Formula	Space group	Method	Computed band gap [eV]
Sn3Ge4C	P3m1	HSE	0.00